DFT results

crystal	symmetry	method	result
SrCu2(BO3)2 (SCBO)	I-42m	HSE06	calculated Eg^dir 3.98 eV
Y2LaP3	Immm	r²SCAN	D(EF) 0.057 per eV per atom
C10H10Cl2	P21	r2SCAN+rVV10	bulk modulus divided by modulus of rigidity 2.12; longitudinal speed of sound 3.62 km/s; vt 1.95 km/s; vm 2.18 km/s; ΘD 302 K; κ_min 0.91 W m⁻¹ K⁻¹
Sr3In(BO3)3	R-3	r2SCAN shifted to the HSE06 gap	refractive index in the long-wavelength limit 1.73; ion-clamped dielectric constant 2.99; real refractive index (589 nm) 1.75; long-wavelength birefringence 0.013; double refraction for 589 nm light 0.013; Abbe no. 61
Ga3Co4Hf2	C2/m	r²SCAN	intraband plasma frequency 2.50 eV; root mean square (RMS) electron velocity on the Fermi surface 3.24 ×10⁵ m/s; ρ0 × λ 27.1 ×10⁻¹⁶ Ω m²; min. plasma freq. 0.65 eV; Drude plasma energy (maximum over directions) 3.39 eV; product of resistivity and electron mean free path along the most favourable axis 15.4 ×10⁻¹⁶ Ω m²
ThCaK2Se4	P2/m	r2SCAN+rVV10	electron effective mass m* 0.82 m₀
Os2Tb	P63/mmc	r²SCAN	CIELAB lightness 83; CIELAB red-green coordinate a* 3; CIELAB b* 3; C* 4
Cs2NiP2S6	P21/c	r2SCAN+rVV10	centroid of the occupied S 3p PDOS (E_VBM = 0) -2.57 eV